Calculated properties

Crystal; System; Functional; Remark; Result
subsurface interstitial O under the Ni-terminated δ-Ni2Si(100) surface; axes b < a < c, 1.9 O atoms/nm², most stable site 2.15 to 4.3 Å deep; rev-vdW-DF2; -; "O vibrational frequency (lowest of three modes, frozen lattice) 184 cm^-1; middle of the three vibrational frequencies of O (host atoms fixed) 348 cm^-1; ν_max(O) (highest of 3 modes, fixed host) 525 cm^-1"
single O atom inserted into amorphous Ta₅₀Si₂₀N₃₀; one structural model, energetically preferred site, distances to Ta: 2.06, 2.16, 2.16, 2.17 Å; r2SCAN; "a most stable site has a host atom moved to another place, and a lower one may have been missed; a learned potential made the glass"; "O vibrational frequency (frozen host, lowest of three modes) 426 cm^-1; O vibrational frequency (host atoms fixed, middle of three modes) 470 cm^-1; oxygen vibrational wavenumber in the fixed host (highest of three modes) 541 cm^-1"
interstitial O atom beneath the Ir(100) surface; most stable subsurface site at depths of 2.15 to 4.3 Å, 1.7 O per nm²; rev-vdW-DF2; the real surface reconstructs, unlike this one; "O vibrational frequency (lowest of three modes, frozen lattice) 598 cm^-1; middle of the three vibrational frequencies of O (host atoms fixed) 631 cm^-1; ν_max(O) (highest of 3 modes, fixed host) 635 cm^-1"
subsurface O interstitial at the Si-terminated (112) surface of tetragonal MoSi₂; 8 O* per cell, areal density 9.7 nm⁻², weakest-binding one moved to its minimum-energy site in the first 2.15 Å under the surface, other O* staying adsorbed; rev-vdW-DF2; "the layer reconstructs the surface, and other reconstructions may be lower; a whole plane shifted sideways, so it may depend on the slab's size; metastable, as a structure with a displaced host atom lies over 1 eV lower"; "O vibrational frequency (lowest of three modes, frozen lattice) 326 cm^-1; middle of the three vibrational frequencies of O (host atoms fixed) 400 cm^-1; ν_max(O) (highest of 3 modes, fixed host) 706 cm^-1"
single O atom inserted into amorphous Cu₅₀Zr₅₀; in one cell, at the highest saddle of the easiest endless path, with nearby atoms Zr 2.11, Zr 2.13, Cu 2.17, Zr 2.28, Zr 2.38 Å away; r2SCAN; "a learned potential made the glass; no mode is imaginary here, as the unstable one also moves the host"; "O vibrational frequency (frozen host, lowest of three modes) 134 cm^-1; O vibrational frequency (host atoms fixed, middle of three modes) 239 cm^-1; oxygen vibrational wavenumber in the fixed host (highest of three modes) 462 cm^-1"
the transition state for diffusion of O into the Si/Ti-terminated TiSi(210) surface; axes b < c < a, 1.0 O atoms/nm², between its most stable site on the surface and that up to 2.15 Å deep; rev-vdW-DF2; -; "lower frequency of the two O modes orthogonal to the reaction coordinate in a rigid host 551 cm^-1; higher of the two O vibrational frequencies perpendicular to the path (host atoms fixed) 694 cm^-1"
O absorbed interstitially just under the Al-terminated RuAl(100) surface; weakest-bound of 4 O_ads per cell (5.6 nm⁻²) taken to its lowest-energy site with depth between 2.15 and 4.3 Å, the rest remaining O_ads; rev-vdW-DF2; -; "O vibrational frequency (lowest of three modes, frozen lattice) 280 cm^-1; middle of the three vibrational frequencies of O (host atoms fixed) 282 cm^-1; ν_max(O) (highest of 3 modes, fixed host) 674 cm^-1"
O_ad on the (10-11) face of Ru; weakest-bound O at 10.6 atoms/nm² (7/cell), most stable site, others still adsorbed; rev-vdW-DF2; -; "O vibrational frequency (lowest of three modes, frozen lattice) 219 cm^-1; middle of the three vibrational frequencies of O (host atoms fixed) 324 cm^-1; ν_max(O) (highest of 3 modes, fixed host) 470 cm^-1"
subsurface O interstitial at the Rh(211) stepped surface; weakest-bound of 7 O_ads per cell (9.9 nm⁻²) taken to its lowest-energy site with depth between 2.15 and 4.3 Å, the rest remaining O_ads; rev-vdW-DF2; -; "O vibrational frequency (lowest of three modes, frozen lattice) 568 cm^-1; middle of the three vibrational frequencies of O (host atoms fixed) 578 cm^-1; ν_max(O) (highest of 3 modes, fixed host) 592 cm^-1"